{"compound": "WTi", "space_group": "Cmmm, no. 65", "system": "(010)-oriented surface, 4.5 Å thick film", "method": "GGA-PBEsol", "calculated band gap [eV]": 0.00}
{"compound": "Mn₂DySi₂", "space_group": "I4/mmm, no. 139", "method": "r²SCAN", "remark": "doubtful: it includes the strain energy of another functional's geometry", "formation energy [eV/atom]": -0.58}
{"compound": "AlGa₂InO₆", "space_group": "Cm, no. 8", "method": "GGA-PBE", "hole mass (harmonic mean over directions) [m_e]": 2.872}
{"compound": "Co₂SbAsS₂", "space_group": "P2₁, no. 4", "method": "PW91", "remark": "doubtful", "mean electron effective mass [m_e]": 3.36}
{"compound": "Ga₂In₂P₃As", "space_group": "R3m, no. 160", "system": "neutral In vacancy defect (next to 4 P), 32-atom host supercell", "method": "GGA-PBEsol", "mean outward shift of the defect site's first shell of neighbours [Å]": -0.272, "largest shift of a host atom [Å]": 0.303}
{"compound": "SnSi₂Ge₃", "space_group": "P3m1, no. 156", "system": "(112̄0)-oriented surface, d_slab = 4.0 Å, hydrogen termination", "method": "GGA-PBEsol", "surface energy relative to the bulk and H2 molecules [J/m²]": 0.231}
{"compound": "M-yttrium niobate", "system": "(010)-oriented surface, 5.5 Å thick film", "method": "MACE-MPA-0 (machine-learned potential)", "surface energy [J/m2]": 0.98}
{"compound": "GaAl₂B₃N₃P₃", "space_group": "P6̄2m, no. 189", "method": "DFT-LDA", "highest zone-centre vibration of the computed cell [cm⁻¹]": 1018, "energy of mixing from AlBNP and GaBNP in the P-6m2 structure [meV/atom]": -1.331}